Hf3Ti2MoN6 [P-62m] by rSCAN (remark: doubtful: it includes the strain energy of another functional's geometry) → mixing energy relative to HfTiN2 and HfMoN2 in the P-6m2 structure -45.06 meV/atom